{"compound": "Zr2O", "space_group": "P312", "method": "r2SCAN", "formation enthalpy [eV/atom]": -1.96}
{"compound": "Sr2Zn2O(BO3)2", "space_group": "P-6", "method": "r2SCAN", "volume [Å3/atom]": 13.5}
{"compound": "CNSeI", "space_group": "P21", "method": "r2SCAN+D4", "volume [Å3/atom]": 27.1}
{"compound": "cubic Na2CrReO6", "space_group": "Fm-3m, #225", "method": "r2SCAN+U", "net spin moment [μ_B/atom]": 0.00}
{"compound": "LuSF", "space_group": "R-3m", "method": "r2SCAN", "theoretical energy gap [eV]": 2.86}
{"compound": "orthorhombic U5O13", "space_group": "Pbcm, #57", "method": "r2SCAN+U", "volume [Å3/atom]": 15.6}
{"compound": "Tl2Ni3S4", "space_group": "Fddd", "method": "PBE", "volumetric mass density [g/cm3]": 6.06, "E_compound − E_competing phases [meV atom⁻¹]": -17, "cohesive energy per atom [eV/atom]": 3.79}
{"compound": "tetragonal Ba2PdO2Cl2", "space_group": "I4/mmm, #139", "method": "r2SCAN+rVV10", "net spin moment [μ_B/atom]": 0.00}
{"compound": "monoclinic Fe2Ge3As3", "space_group": "C2, #5", "method": "r2SCAN", "formation enthalpy [eV/atom]": 0.12}
{"compound": "PtBr2", "space_group": "R-3m", "method": "r2SCAN+rVV10", "formation enthalpy [eV/atom]": -0.03, "expt.": "PtBr2 (phase not stated): formation enthalpy -82 kJ/mol (298 K)"}
{"compound": "orthorhombic Rb3Au6Hg", "space_group": "Cmmm, #65", "method": "r2SCAN", "net spin moment [μ_B/atom]": 0.00}
{"compound": "Cs3CoS3", "space_group": "C2/m", "method": "r2SCAN", "net spin moment [μ_B/atom]": 0.00}
{"compound": "CsNaH2", "space_group": "P4/nmm", "method": "an optimally tuned hybrid (PBE-based, with a spin-orbit correction)", "excess of the minimum direct energy gap over E_g as predicted by the optimally tuned hybrid [eV]": 0.35}
{"compound": "tetragonal KAuCl3", "space_group": "I4/mmm, #139", "method": "HSEsol", "formation enthalpy [eV/atom]": -1.05}
{"compound": "tetragonal Ba2Cu8S7", "space_group": "I-4m2, #119", "method": "r2SCAN", "volumetric mass density [g/cm3]": 5.52, "E_compound − E_competing phases [meV atom⁻¹]": 37, "cohesive energy per atom [eV/atom]": 4.04, "Fermi-level density of states [per eV per atom]": 0.38}
{"compound": "tetragonal La2Ce5O10Te2", "space_group": "I4/mmm, #139", "method": "PBE", "formation enthalpy [eV/atom]": -3.18}